Simulation summary

Ca2Ir2InSn3 (Cm) by DFT (r2SCAN) -> interband ε2 (3 eV) 12, interband ε2 (5 eV) 8.2
Ba2Au7Bi (P-4m2) by DFT (r2SCAN) -> interband ε2 (3 eV) 8.1, interband ε2 (5 eV) 6.2
LiY6In5 (Cmmm) by DFT (r2SCAN) -> interband ε2 (3 eV) 12, interband ε2 (5 eV) 5.4
Y2Au2Zn3 (C2/m) by DFT (r2SCAN) -> interband ε2 (0.5 eV) 97, interband ε2 (0.75 eV) 65, interband ε2 (1 eV) 44, interband ε2 (1.25 eV) 33, interband ε2 (1.5 eV) 23, interband ε2 (2 eV) 14
ScZr2TaC4 (P2/m) by DFT (r2SCAN) -> interband ε2 (3 eV) 12, interband ε2 (5 eV) 9.6
NiZn3 (Pm-3m) by DFT (r2SCAN) -> interband ε2 (3 eV) 20, interband ε2 (5 eV) 8.0
BaPt2In (P63/mmc) by DFT (r2SCAN) -> interband ε2 (3 eV) 7.7, interband ε2 (5 eV) 4.6
LaNi2Ge3 (I4/mmm) by DFT (r2SCAN) -> interband ε2 (0.5 eV) 67, interband ε2 (0.75 eV) 49, interband ε2 (1 eV) 31, interband ε2 (1.25 eV) 22, interband ε2 (1.5 eV) 19, interband ε2 (2 eV) 13
Nb2NiRh (P4/mmm) by DFT (r2SCAN) -> interband ε2 (3 eV) 19, interband ε2 (5 eV) 13
TiNiP2 (P4/nmm) by DFT (r2SCAN) -> interband ε2 (0.5 eV) 62, interband ε2 (0.75 eV) 42, interband ε2 (1 eV) 39, interband ε2 (1.25 eV) 40, interband ε2 (1.5 eV) 37, interband ε2 (2 eV) 28
BaAgAl (P21/c) by DFT (r2SCAN) -> interband ε2 (0.5 eV) 55, interband ε2 (0.75 eV) 40, interband ε2 (1 eV) 34, interband ε2 (1.25 eV) 30, interband ε2 (1.5 eV) 21, interband ε2 (2 eV) 13
Sr2AuZn2 (Amm2) by DFT (r2SCAN) -> interband ε2 (3 eV) 7.5, interband ε2 (5 eV) 3.6